DFT results

## CaY3Ni14 [R3m]
r²SCAN results
volume: 13.8 Å³ per atom